Task: estimate the optPBE-vdW result for triclinic Mg₂Au₄SeS₇ [P1, #1] (remark: doubtful: it includes the strain energy of another functional's geometry).
Answer: ΔE_mix vs. I41/a MgAu₂Se₄ and I41/a MgAu₂S₄ 0.867 meV/atom